Simulation summary

r²SCAN gives a neutral Si-on-N antisite in chalcopyrite MgSiN2 (I-42d) (32-atom cell) a net spin moment of the cell of 1 μB and a largest spin moment on one atom of 0.242 μB.
r²SCAN predicts that a neutral Ga interstitial in InGaAl4N6 (Cm) (24-atom cell) has a net spin moment of the cell of 1 μB and a largest spin moment on one atom of 0.152 μB.
vdW-DF-cx gives a neutral sulfur-site vacancy (next to 3 Hf) in hafnium zirconium sulfide HfZrS₄ (P3̄m1) (biaxial ε_∥ = +1.5% on (0001), 24 atoms/cell) (remark: doubtful: the moment doesn't fit the electron count, so bands are partly filled on this k-mesh) a net spin moment of the cell of 1.257 μB and a largest spin moment on one atom of 0.313 μB.
HSEsol predicts that chlorine on the selenium site (site 1 of 3) in Zn₄Se₃Te (P3m1) (Cl doping level: 16.7%) (remark: doubtful) has a net spin moment of the cell of 0.125 μB and a largest spin moment on one atom of 0.046 μB.
GGA-PBE gives germanium on the antimony site (site 1 of 2) in Y₄Sb₂S₃ (P6̄m2) (Ge doping level: 25%) (remark: doubtful) a net spin moment of the cell of 0.259 μB and a largest spin moment on one atom of 0.027 μB.
vdW-DF2 gives cadmium on the indium site in InAl₃AsSb₃ (R3m) (on 1 of 4 sublattice sites) (remark: doubtful) a net spin moment of the cell of 0.000 μB and a largest spin moment on one atom of 0.000 μB.
PBEsol+D3(BJ) predicts that neutral antisite gallium on the arsenic sublattice in Ga₄SbAs₃ (P4̄3m) (simulation box of 32 atoms) has a net spin moment of the cell of 0.000 μB and a largest spin moment on one atom of 0.000 μB.
GGA-PBEsol gives neutral interstitial copper in Sc₂TiSiO₇ (Cm) (simulation box of 33 atoms) a net spin moment of the cell of 1 μB and a largest spin moment on one atom of 0.278 μB.
AM05 predicts that antimony on the silicon site in β-silicon nitride (P6₃/m) (on 1 of 18 sublattice sites) has a net spin moment of the cell of 1 μB and a largest spin moment on one atom of 0.220 μB.
r²SCAN gives Zn substituting for Al (5-fold site) in Al2O3 (R3m) (1 in 14) (remark: doubtful) a net spin moment of the cell of 0.926 μB.
GGA-PBEsol predicts that a neutral magnesium-site vacancy in magnesium chromite (MgCr₂O₄) (I4₁/amd) (simulation box of 28 atoms) has a net spin moment of the cell of 0.002 μB and a largest spin moment on one atom of 2.590 μB.
TPSS gives fluorine on the oxygen site in tetragonal hafnia (F doping level: 25%) (remark: doubtful) a net spin moment of the cell of 0.939 μB and a largest spin moment on one atom of 0.584 μB.
GGA-PBEsol predicts that Cd substituting for Sc in ScSbO4 (I-4) (1 in 8) has a net spin moment of the cell of 1 μB and a largest spin moment on one atom of 0.153 μB.
GGA-PBE predicts that gadolinium on the scandium site in rock-salt scandium mononitride (on 1 of 16 sublattice sites) has a net spin moment of the cell of 6.997 μB and a largest spin moment on one atom of 6.731 μB.
GGA-PBEsol gives a neutral aluminum-site vacancy (site 5 of 5) in gallium aluminum phosphide GaAl₅P₆ (P3m1) (simulation box of 36 atoms) (remark: doubtful: the moment doesn't fit the electron count, so bands are partly filled on this k-mesh) a net spin moment of the cell of 0.750 μB and a largest spin moment on one atom of 0.201 μB.
r²SCAN predicts that a neutral In vacancy in AlInO3 (R3c) (40-atom cell) has a net spin moment of the cell of 3 μB and a largest spin moment on one atom of 0.608 μB.
rSCAN predicts that fluorine on the oxygen site (next to 1 Si and 2 Ti) in titanium orthosilicate (TiSiO₄) (Cmmm) (F doping level: 25%) (remark: doubtful) has a net spin moment of the cell of 0.400 μB and a largest spin moment on one atom of 0.293 μB.
RPBE predicts that a neutral oxygen-site vacancy (site 4 of 5) in SrTiGeO₅ (P2₁/c) (simulation box of 32 atoms) has a net spin moment of the cell of 2 μB and a largest spin moment on one atom of 0.667 μB.
GGA-PBEsol predicts that Bi substituting for Sn in Sn3SiO8 (R-3) (1 in 6) (remark: doubtful: the moment doesn't fit the electron count, so bands are partly filled on this k-mesh) has a net spin moment of the cell of 0.867 μB and a largest spin moment on one atom of 0.165 μB.
PW91 gives germanium on the nitrogen site in scandium indium nitride ScInN₂ (R3̄m) (on 1 of 14 sublattice sites) (remark: doubtful) a net spin moment of the cell of 0.478 μB and a largest spin moment on one atom of 0.137 μB.
GGA-PBEsol predicts that gallium on the zinc site in zinc aluminate spinel (Ga doping level: 12.5%) (remark: doubtful) has a net spin moment of the cell of 0.407 μB and a largest spin moment on one atom of 0.030 μB.
DFT-LDA predicts that indium on the germanium site in a sheet of GeSc₂Te₄ (on 1 of 4 sublattice sites) (remark: doubtful) has a net spin moment of the cell of 0.000 μB and a largest spin moment on one atom of 0.000 μB.
GGA-PBEsol gives a neutral Na vacancy (next to 4 Bi and 4 Na) in Na3Bi (Fm-3m) (32-atom cell) (remark: doubtful) a net spin moment of the cell of 0.498 μB and a largest spin moment on one atom of 0.048 μB.
DFT-LDA gives a neutral calcium-site vacancy in strontium calcium oxide Sr₂CaO₃ (P3̄m1) (biaxially strained by -2.4% in the (0001) plane ({111} in cubic notation), cell of 24 atoms) a net spin moment of the cell of 1.998 μB and a largest spin moment on one atom of 0.255 μB.
r²SCAN gives antimony on the calcium site in orthorhombic calcium chloride (Pnnm) (Sb doping level: 25%) a net spin moment of the cell of 1 μB and a largest spin moment on one atom of 0.398 μB.
GGA-PBEsol predicts that a neutral phosphorus-site vacancy (next to 1 Cu and 3 Zn) in yttrium copper zinc phosphide YCuZnP₂ (P3m1) (simulation box of 30 atoms) (remark: doubtful) has a net spin moment of the cell of 0.488 μB and a largest spin moment on one atom of 0.034 μB.
GGA-PBEsol predicts that oxygen on the fluorine site (site 4 of 4) in gallium aluminum fluoride GaAl₂F₉ (Cmmm) (on 1 of 18 sublattice sites) has a net spin moment of the cell of 1 μB and a largest spin moment on one atom of 0.718 μB.
GGA-PBE gives a neutral N vacancy (next to 3 Ge) in Ge3Si3N8 (P-6) (28-atom cell) a net spin moment of the cell of 1 μB and a largest spin moment on one atom of 0.231 μB.
r2SCAN+rVV10 predicts that a neutral lithium-site vacancy in lithium gold oxide LiAuO (Cmme) (simulation box of 24 atoms) (remark: doubtful) has a net spin moment of the cell of 0.025 μB and a largest spin moment on one atom of 0.004 μB.
GGA-PBE gives a neutral Ga vacancy in AlGaO3 (R3c) (40-atom cell) a net spin moment of the cell of 3 μB and a largest spin moment on one atom of 0.423 μB.
GGA-PBEsol gives a neutral scandium-site vacancy (site 2 of 2) in scandium indium aluminum nitride Sc₂In₂AlN₅ (Imm2) (simulation box of 30 atoms) (remark: doubtful) a net spin moment of the cell of 0.948 μB.
DFT-LDA predicts that cadmium on the gallium site in scandium gallium aluminum nitride ScGaAl₂N₄ (Pm) (on 1 of 4 sublattice sites) has a net spin moment of the cell of 1 μB and a largest spin moment on one atom of 0.182 μB.